DFT results

* stannite CuZn2InS4 (space group I-42m), point defect Zn_{Cu}, under the most favorable growth conditions for the defect: r2SCAN with HSE06 band edges formation energy at the VBM for charge state +1 -0.91 eV, formation energy at the VBM for charge state 0 1.10 eV
* MgCd3Te4 (space group P-43m), Mg on Cd's site, in the growth that favours it most: r2SCAN+rVV10 with HSE06 band edges formation energy at the VBM for charge state 0 0.01 eV
* Ca3Al2P4 (space group C2/c), P vacancy, site 8f at 0.16 0.09 0.94, in the growth that favours it most: r2SCAN with HSE06 band edges formation energy at the VBM for charge state +3 0.19 eV, formation energy at the VBM for charge state +2 0.23 eV, formation energy at the VBM for charge state +1 0.41 eV, formation energy at the VBM for charge state 0 1.81 eV, formation energy at the VBM for charge state -1 3.51 eV, formation energy at the VBM for charge state -2 5.70 eV
* Sr5CaAl2O8F2 (space group Fmm2), Si on Al's site, in the growth that favours it most: r2SCAN with HSE06 band edges formation energy at the VBM for charge state +1 -3.37 eV, formation energy at the VBM for charge state -1 7.63 eV, formation energy at the VBM for charge state -2 13.80 eV, formation energy at the VBM for charge state -3 19.93 eV
* Ag2BiSbSe4 (space group Imma), Sb vacancy, in the growth that favours it most: r2SCAN with HSE06 band edges formation energy at the VBM for charge state 0 0.36 eV, formation energy at the VBM for charge state -1 0.36 eV, formation energy at the VBM for charge state -2 0.37 eV, formation energy at the VBM for charge state -3 0.38 eV
* ScAlCO (space group P6_3mc), point defect N_{O}, under the most favorable growth conditions for the defect: r2SCAN with HSE06 band edges formation energy at the VBM for charge state 0 1.86 eV, formation energy at the VBM for charge state -1 1.89 eV
* cubic ZrOS, point defect S_{i}, under the most favorable growth conditions for the defect: r2SCAN with HSE06 band edges formation energy at the VBM for charge state +2 2.15 eV, formation energy at the VBM for charge state +1 2.99 eV, formation energy at the VBM for charge state 0 3.57 eV, formation energy at the VBM for charge state -1 7.14 eV, formation energy at the VBM for charge state -2 9.37 eV
* GaAlO3 (space group Pna2_1), point defect O_{i}, under the most favorable growth conditions for the defect: r2SCAN with HSE06 band edges (remark: further charges may be stable) formation energy at the VBM for charge state 0 3.42 eV, formation energy at the VBM for charge state -1 7.42 eV, formation energy at the VBM for charge state -2 10.27 eV